- WMo2Si6 (#21), -4.5% biaxial strain parallel to (001): HSE06 calculated band-gap energy 0.7 eV
- 2H-AgGaO2, -3.6% biaxial strain parallel to (0001): GW (G₀W₀@PBE) calculated band-gap energy 1.6 eV [experiment: unstrained AgGaO2 (β, cristobalite type): band gap 2.18 eV]
- BaNb3O6 (#160): r2SCAN calculated band-gap energy 0.0 eV
- face-centered cubic Al: r²SCAN+rVV10 calculated band-gap energy 0.0 eV [experiment: band gap 0 eV (a metal, no gap)]
- zinc-blende GaN: PBEsol calculated band-gap energy 1.7 eV [experiment: band gap 3.28 eV (zinc blende, direct)]
- WSi4C5 (#160): r²SCAN+rVV10 calculated band-gap energy 0.0 eV
- AlBiFe2O6 (#146): RPBE calculated band-gap energy 0.5 eV
- ScAlN2 (P3m1): mBJ calculated band-gap energy 3.9 eV
- Ba2TiSnO6 (#123), -2.4% biaxial strain parallel to (100): r2SCAN calculated band-gap energy 2.3 eV
- HfSnS4 (#12): PBE calculated band-gap energy 0.0 eV
- LaYTi2O6 (#123), same cell size and shape as LaYSc2O6: PBEsol calculated band-gap energy 0.0 eV
- BaPb3Al2Nb2O12 (I4mm): RPBE calculated band-gap energy 1.1 eV